1. MgBe2Nb2S6 (space group #6): DFT-r2SCAN net magnetic moment 0.0 μB per atom
2. λ-MnO2: DFT-PBE net magnetic moment 0.0 μB per atom
3. inverse perovskite K3AuO: DFT-PBE net magnetic moment 0.0 μB per atom
4. CuPt-ordered In0.5Ga0.5P: DFT-r2SCAN electronic permittivity by r2SCAN 9.71
5. Li2Fe4O7 (space group #1): r2SCAN+U density 4.61 g/cm³, energy above competing phases 69 meV/atom
6. YIr2B (space group #180): DFT-PBE volume 16 Å³ per atom
7. Eu2CoH6Cl (space group R-3m): DFT-r2SCAN formation energy -0.8 eV per atom
8. Fe2Cr3S6 (space group #148): DFT-PBE formation energy -0.6 eV per atom